beta-zinc diphosphate (No. 12) | HSE06, on the structure from r2SCAN, of the electrons alone, at long wavelengths | HSE06-calculated refractive-index anisotropy Δn 0.027 | n_HSE06 1.714
HgCuBiS₃ (No. 7) | r2SCAN+rVV10, averaged at 300 K | average hole effective mass 1.64 m₀
InTcSc₂ (No. 225) | r2SCAN | D_calc 6.54 g/cm3 | total density of states (TDOS) at EF 0.47 per eV per atom
CdMgLi (No. 62) | r2SCAN | solar absorptance of a flat surface 25 % | Q_LSP (−ε′/ε″) at 250 nm 2.77 | reflectance at 250 nm 76 % | visible light transmittance of a film 10 nm thick 17 % | absolute reflectance anisotropy between polarizations at 250 nm 3 points